Computed values

rev-vdW-DF2 run on clean ZrN(100) surface, ordered monolayer of the amine C6H7N (R-NH2 → RNH2*, R = phenyl), grafting density 4.77 molecules/nm², 2 per simulation cell (remark: not checked against measurements) finished: reaction energy per molecule relative to the uncoated surface and gas-phase molecules (negative = favorable) = -1.05 eV, energy change per unit area on reaction of the gas with the uncoated surface (negative if energy is released) = -5.0 eV/nm², Φ_bare = 2.73 eV
rev-vdW-DF2 run on pristine (110) facet of Ta, ordered monolayer of the thiol C12H10S (R-SH → RS* + ½ H2, R = biphenyl-4-yl), grafting density 5.21 molecules/nm², 2 per simulation cell (remark: not checked against measurements) finished: reaction energy per molecule relative to the uncoated surface and gas-phase molecules (negative = favorable) = -3.11 eV, energy change per unit area on reaction of the gas with the uncoated surface (negative if energy is released) = -16.2 eV/nm², Φ_bare = 5.02 eV
rev-vdW-DF2 run on clean (001) surface of monoclinic HfO2, ordered monolayer of the phosphonic acid C6H6F9O3P (R-PO(OH)2 → RPO3H* + H*, R = 1H,1H,2H,2H-perfluorohexyl, H* on a surface anion), grafting density 3.79 molecules/nm², 1 per simulation cell (remark: not checked against measurements; the surface may rebuild to a lower form) finished: reaction energy per molecule relative to the uncoated surface and gas-phase molecules (negative = favorable) = -3.89 eV, energy change per unit area on reaction of the gas with the uncoated surface (negative if energy is released) = -14.7 eV/nm²
r²SCAN+rVV10 on rev-vdW-DF2 geometries run on clean β-Ga2O3 (010) surface, ordered monolayer of the phosphonic acid C6H7O3P (R-PO(OH)2 → RPO3H* + H*, R = phenyl, H* on a surface anion), grafting density 2.91 molecules/nm², 2 per simulation cell (remark: not checked against measurements; the uncoated surface has a lower, rebuilt form; protons moved, so the layer isn't quite the equation's product; includes a rearrangement of the surface) finished: reaction energy per molecule relative to the uncoated surface and gas-phase molecules (negative = favorable) = -4.56 eV
optB88-vdW on rev-vdW-DF2 geometries run on bare tetragonal W2N(001), of the β-Mo2N type, ordered monolayer of the carboxylic acid C5H10O2 (R-COOH → RCOO* + ½ H2, R = butyl), 3.64 molecules per nm², 2 per cell (remark: not checked against measurements; the uncoated surface has a lower, rebuilt form) finished: reaction energy per molecule relative to the uncoated surface and gas-phase molecules (negative = favorable) = -3.35 eV
optB88-vdW on rev-vdW-DF2 geometries run on pristine (111) facet of Ni, ordered monolayer of the phosphonic acid C11H23O3P (R-PO(OH)2 → RPO3H* + ½ H2, R = undec-10-enyl), grafting density 4.81 molecules/nm², 1 per simulation cell (remark: not checked against measurements) finished: reaction energy per molecule relative to the uncoated surface and gas-phase molecules (negative = favorable) = -2.77 eV
rev-vdW-DF2 run on clean RuAl(110) surface, ordered monolayer of the alcohol C8H18O (R-OH → RO* + ½ H2, R = octyl), grafting density 5.32 molecules/nm², 2 per simulation cell (remark: not checked against measurements; r2SCAN+rVV10's magnetism here may be an artefact) finished: reaction energy per molecule relative to the uncoated surface and gas-phase molecules (negative = favorable) = -1.62 eV, energy change per unit area on reaction of the gas with the uncoated surface (negative if energy is released) = -8.6 eV/nm², Φ_bare = 4.95 eV
BEEF-vdW on rev-vdW-DF2 geometries run on bare tetragonal SrTiO3(001), TiO2-ended, ordered monolayer of the phosphonic acid C12H27O3P (R-PO(OH)2 → RPO3H* + H*, R = dodecyl, H* on a surface anion), grafting density 4.95 molecules/nm², 3 per simulation cell (remark: not checked against measurements; a proton has passed between the heads, so the equation gives their average form) finished: reaction energy per molecule relative to the uncoated surface and gas-phase molecules (negative = favorable) = -2.63 eV
BEEF-vdW on rev-vdW-DF2 geometries run on pristine (0001) facet of Ru, ordered monolayer of the carboxylic acid C7HF5O2 (R-COOH → RCOO* + ½ H2, R = pentafluorophenyl), grafting density 3.17 molecules/nm², 2 per simulation cell (remark: not checked against measurements) finished: reaction energy per molecule relative to the uncoated surface and gas-phase molecules (negative = favorable) = -1.47 eV, Φ_bare = 5.24 eV
r²SCAN+rVV10 on rev-vdW-DF2 geometries run on anatase-type TiO2 with a clean exposed (101) plane, ordered monolayer of the thiol C6H6S (R-SH → RS* + H*, R = phenyl, H* on a surface anion), grafting density 5.17 molecules/nm², 2 per simulation cell (remark: not checked against measurements; not every molecule is bonded to the surface; protons moved, so the layer isn't quite the equation's product) finished: reaction energy per molecule relative to the uncoated surface and gas-phase molecules (negative = favorable) = -0.88 eV
optB88-vdW on rev-vdW-DF2 geometries run on pristine (111) facet of Al, ordered monolayer of the carboxylic acid C7H6O2 (R-COOH → RCOO* + ½ H2, R = phenyl), grafting density 3.63 molecules/nm², 1 per simulation cell (remark: not checked against measurements; a thicker slab binds a little more weakly) finished: reaction energy per molecule relative to the uncoated surface and gas-phase molecules (negative = favorable) = -2.31 eV
BEEF-vdW on rev-vdW-DF2 geometries run on bare Rh(111), ordered monolayer of the carboxylic acid C5H10O2 (R-COOH → RCOO* + ½ H2, R = butyl), 5.36 molecules per nm², 1 per cell (remark: not checked against measurements) finished: reaction energy per molecule relative to the uncoated surface and gas-phase molecules (negative = favorable) = -0.71 eV, Φ_bare = 5.36 eV
r²SCAN+rVV10 on rev-vdW-DF2 geometries run on uncovered (110) surface of SnO2 with the rutile structure, ordered monolayer of the sulfonic acid C18H38O3S (R-SO3H → RSO3* + H*, R = octadecyl, H* on a surface anion), grafting density 2.33 molecules/nm², 1 per simulation cell (remark: not checked against measurements; sensitive to the slab's thickness) finished: reaction energy per molecule relative to the uncoated surface and gas-phase molecules (negative = favorable) = -4.77 eV
r²SCAN+rVV10 on rev-vdW-DF2 geometries run on pristine (0001) facet of Ti, ordered monolayer of the thiol C12H26S (R-SH → RS* + ½ H2, R = dodecyl), grafting density 4.49 molecules/nm², 1 per simulation cell (remark: not checked against measurements; r2SCAN+rVV10's magnetism here may be an artefact; without spin, though the layer may be magnetic) finished: reaction energy per molecule relative to the uncoated surface and gas-phase molecules (negative = favorable) = -3.94 eV
BEEF-vdW on rev-vdW-DF2 geometries run on pristine (111) facet of Pd, ordered monolayer of the carboxylic acid C19H38O2 (R-COOH → RCOO* + ½ H2, R = octadecyl), grafting density 5.09 molecules/nm², 1 per simulation cell (remark: not checked against measurements; r2SCAN+rVV10's magnetism here may be an artefact) finished: reaction energy per molecule relative to the uncoated surface and gas-phase molecules (negative = favorable) = -0.87 eV, Φ_bare = 5.48 eV
BEEF-vdW on rev-vdW-DF2 geometries run on pristine (110) facet of Cu, ordered monolayer of the thiol C12H26S (R-SH → RS* + ½ H2, R = dodecyl), grafting density 3.72 molecules/nm², 1 per simulation cell (remark: not checked against measurements; without the metal adatoms that real thiolates bind; a thicker slab binds a little more weakly) finished: reaction energy per molecule relative to the uncoated surface and gas-phase molecules (negative = favorable) = -1.67 eV
BEEF-vdW on rev-vdW-DF2 geometries run on clean TiC(100) surface, ordered monolayer of the thiol C6H6S (R-SH → RS* + ½ H2, R = phenyl), grafting density 4.29 molecules/nm², 2 per simulation cell (remark: not checked against measurements) finished: reaction energy per molecule relative to the uncoated surface and gas-phase molecules (negative = favorable) = -0.48 eV, Φ_bare = 4.65 eV
optB88-vdW on rev-vdW-DF2 geometries run on α-Al2O3 (surface orientation (1-102), no adsorbates), ordered monolayer of the amine C8H19N (R-NH2 → RNH2*, R = octyl), grafting density 4.11 molecules/nm², 1 per simulation cell (remark: not checked against measurements) finished: reaction energy per molecule relative to the uncoated surface and gas-phase molecules (negative = favorable) = -2.67 eV
rev-vdW-DF2 run on clean (-111) surface of monoclinic ZrO2, ordered monolayer of the carboxylic acid C12H24O2 (R-COOH → RCOO* + H*, R = undecyl, H* on a surface anion), grafting density 2.25 molecules/nm², 1 per simulation cell (remark: not checked against measurements) finished: reaction energy per molecule relative to the uncoated surface and gas-phase molecules (negative = favorable) = -3.08 eV, energy change per unit area on reaction of the gas with the uncoated surface (negative if energy is released) = -7.0 eV/nm²
rev-vdW-DF2 run on pristine (111) facet of Ag, ordered monolayer of the alkyne C20H38 (R-C≡CH → RCC* + ½ H2, R = octadecyl), grafting density 3.97 molecules/nm², 2 per simulation cell (remark: not checked against measurements) finished: reaction energy per molecule relative to the uncoated surface and gas-phase molecules (negative = favorable) = -1.50 eV, energy change per unit area on reaction of the gas with the uncoated surface (negative if energy is released) = -6.0 eV/nm², Φ_bare = 4.80 eV
BEEF-vdW on rev-vdW-DF2 geometries run on bare Mo(110), ordered monolayer of the thiol C7H8S (R-SH → RS* + ½ H2, R = benzyl), 4.77 molecules per nm², 2 per cell (remark: not checked against measurements) finished: reaction energy per molecule relative to the uncoated surface and gas-phase molecules (negative = favorable) = -2.20 eV, Φ_bare = 4.79 eV
r²SCAN+rVV10 on rev-vdW-DF2 geometries run on bare RuO2(110), ordered monolayer of the amine C18H39N (R-NH2 → RNH2*, R = octadecyl), 2.55 molecules per nm², 1 per cell (remark: not checked against measurements; r2SCAN+rVV10's magnetism here may be an artefact; without spin, though the layer may be magnetic) finished: reaction energy per molecule relative to the uncoated surface and gas-phase molecules (negative = favorable) = -3.71 eV
BEEF-vdW on rev-vdW-DF2 geometries run on clean GaN(10-10) surface, ordered monolayer of the sulfonic acid C4H10O3S (R-SO3H → RSO3* + H*, R = butyl, H* on a surface anion), grafting density 2.43 molecules/nm², 2 per simulation cell (remark: not checked against measurements) finished: reaction energy per molecule relative to the uncoated surface and gas-phase molecules (negative = favorable) = -3.71 eV
r²SCAN+rVV10 on rev-vdW-DF2 geometries run on pristine (110) facet of W, ordered monolayer of the thiol C6H6S (R-SH → RS* + ½ H2, R = phenyl), grafting density 4.04 molecules/nm², 2 per simulation cell (remark: not checked against measurements; a ring has leant over, and binds through its carbons) finished: reaction energy per molecule relative to the uncoated surface and gas-phase molecules (negative = favorable) = -3.00 eV
r²SCAN+rVV10 on rev-vdW-DF2 geometries run on hydroxylated wurtzite ZnO(0001), with 5.6 bridging OH per nm², ordered monolayer of the silanetriol C10H7F17O3Si (O-H* + R-Si(OH)3 → O-Si(OH)2R* + H2O, R = 1H,1H,2H,2H-perfluorodecyl), grafting density 2.22 molecules/nm², 2 per simulation cell (remark: not checked against measurements; the polar slab has an unscreened field; the silanes aren't cross-linked; protons moved, so the layer isn't quite the equation's product; includes a rearrangement of the surface) finished: reaction energy per molecule relative to the uncoated surface and gas-phase molecules (negative = favorable) = -2.26 eV
r²SCAN+rVV10 on rev-vdW-DF2 geometries run on pristine (111) facet of Ir, ordered monolayer of the thiol C7H8S (R-SH → RS* + ½ H2, R = benzyl), grafting density 4.49 molecules/nm², 2 per simulation cell (remark: not checked against measurements; a thicker slab probably binds a little more strongly) finished: reaction energy per molecule relative to the uncoated surface and gas-phase molecules (negative = favorable) = -2.20 eV
BEEF-vdW on rev-vdW-DF2 geometries run on pristine (0001) facet of Re, ordered monolayer of the amine C8H19N (R-NH2 → RNH2*, R = octyl), grafting density 4.36 molecules/nm², 2 per simulation cell (remark: not checked against measurements) finished: reaction energy per molecule relative to the uncoated surface and gas-phase molecules (negative = favorable) = -1.04 eV, Φ_bare = 5.23 eV
BEEF-vdW on rev-vdW-DF2 geometries run on bare hexagonal La2O3(0001), ordered monolayer of the sulfonic acid C18H38O3S (R-SO3H → RSO3* + H*, R = octadecyl, H* on a surface anion), 4.99 molecules per nm², 2 per cell (remark: not checked against measurements; includes a rearrangement of the surface) finished: reaction energy per molecule relative to the uncoated surface and gas-phase molecules (negative = favorable) = -1.72 eV
optB88-vdW on rev-vdW-DF2 geometries run on 4H-SiC(0001), with one OH on each top Si atom, ordered monolayer of the aminosilane C16H37NSi (O-H* + R-SiMe2(NMe2) → O-SiMe2R* + HNMe2, R = dodecyl), 2.44 molecules per nm², 1 per cell (remark: not checked against measurements; on the hexagonally stacked one of this polytype's two terraces) finished: reaction energy per molecule relative to the uncoated surface and gas-phase molecules (negative = favorable) = -1.41 eV
BEEF-vdW on rev-vdW-DF2 geometries run on α-SiO2(0001) (quartz) bearing 9.7 geminal Si-OH groups per nm², ordered monolayer of the silanetriol C6H3F5O3Si (O-H* + R-Si(OH)3 → O-Si(OH)2R* + H2O, R = pentafluorophenyl), grafting density 3.25 molecules/nm², 2 per simulation cell (remark: not checked against measurements; the silanes aren't cross-linked; includes a rearrangement of the surface) finished: reaction energy per molecule relative to the uncoated surface and gas-phase molecules (negative = favorable) = -0.34 eV